Calculated properties

When BaSrCrRuO₆ (space group F-43m, No. 216) is calculated with r2SCAN meta-GGA, the ΔH_f is -2.40 eV atom⁻¹. We ran r2SCAN meta-GGA on YMg₃N₃ (space group R3m, No. 160) and found that its calculated minimum direct energy gap is 2.58 eV. When CoAl₂Si (space group P-3c1, No. 165) is calculated with r2SCAN meta-GGA, the crystallographic density D_x is 4.49 g cm⁻³, the energy above the convex hull of competing phases is 75 meV/atom, the cohesive energy per atom is 4.42 eV atom⁻¹ and the D(E_F) is 0.29 per eV per atom. We ran r2SCAN+U on Ni₇O₈ (space group Fm-3m, No. 225) and found that its calculated VBM–CBM gap is 1.45 eV. We ran DFT (PBEsol) on a CoBe₃O(201) slab (space group P-4m2, No. 115) (NM calculation) (remark: perhaps lowered by a distortion) and found that its E_surf is 2.30 J/m2. We ran HSE06 hybrid DFT on Na3TmSb2 (space group Ia-3) (remark: 4f levels left out) and found that its calculated VBM–CBM gap is 1.95 eV. We ran r2SCAN meta-GGA on LiBe₃BO₅ (space group Pmn2₁, No. 31) and found that its crystallographic density D_x is 2.98 g cm⁻³, its energy above the convex hull of competing phases is 14 meV/atom and its cohesive energy per atom is 6.13 eV atom⁻¹. We ran r2SCAN meta-GGA on Nb2Cu2B (space group Cm) and found that its average volume per atom is 12.9 Å³ per atom. We ran the RPA on formation and cohesion (on r2SCAN's orbitals) on TiNi₆Si (space group P4/mmm, No. 123) (remark: from hcp Ti) and found that its ACFDT-RPA formation energy is -0.39 eV atom⁻¹. When BaAl2Si2O8 (space group P-3) is calculated with r2SCAN+rVV10, the G-modulus is 39 GPa and the modulus of elasticity in tension is 102 GPa. In experiments on BaAl2Si2O8 (celsian, C2/c), the Young's modulus is 100 GPa (298 K, flexure modulus). When SrLaCrRuO6 (space group P2) is calculated with HSE06 hybrid DFT, the calculated VBM–CBM gap is 1.66 eV. When MnInO3 (space group P63cm) is calculated with HSE06 hybrid DFT, the calculated minimum direct energy gap is 2.49 eV. When Ca₂C₂S (space group R-3m, No. 166) is calculated with a learned potential, on a structure that the potential relaxed and DFT didn't, the volume of the MLFF-optimized structure without DFT optimization is 19.25 Å³ per atom, the MLIP formation energy (MLIP-relaxed structure, no DFT relaxation) is -1.059 eV atom⁻¹ and the machine-learned force field energy above the hull of competing phases (MLFF-optimised geometry, not optimised by DFT) is 49 meV/atom. We ran HSE06+D3 on Cu₃Sn₂O₅ (space group P1, No. 1) and found that its ΔH_f is -0.97 eV atom⁻¹. When MnGeTeO6 (space group P21/c) is calculated with r2SCAN+U+rVV10, the average volume per atom is 11.1 Å³ per atom. We ran r2SCAN meta-GGA on NbGe3 (space group P21/c) and found that its net magnetic moment μ is 0.00 μ_B/atom. When K₅NaHg₃PbSn₂ (space group Ama2, No. 40) is calculated with HSE06 with spin-orbit coupling, the calculated VBM–CBM gap is 0.19 eV. When the (211) surface of TiFe4ZnSi2 (space group P4/mmm) is calculated with r2SCAN meta-GGA, the E_surf is 2.05 J/m2. When an Er₃Ni₄Ge₄(121) slab (space group Immm, No. 71) (NM calculation) is calculated with r2SCAN meta-GGA, the E_surf is 1.33 J/m2. We ran r2SCAN+U on cobalt tetrafluoride (space group R-3m, No. 166) and found that its crystallographic density D_x is 3.07 g cm⁻³. When Ca2Sc2O5 (space group Pnma) is calculated with r2SCAN meta-GGA, the ΔH_f is -3.50 eV atom⁻¹. We ran r2SCAN meta-GGA on Ti7Ge (space group P-6m2) and found that its crystallographic density D_x is 5.10 g cm⁻³, its energy above the convex hull of competing phases is 31 meV/atom, its cohesive energy per atom is 4.80 eV atom⁻¹ and its D(E_F) is 0.52 per eV per atom. When a vanadyl arsenate(110) slab (space group P1, No. 1) is calculated with r2SCAN meta-GGA (remark: may be polar), the E_surf is 0.21 J/m2. When Ti4In3B2 (space group Pm) is calculated with r2SCAN meta-GGA, the ΔH_f is -0.50 eV atom⁻¹.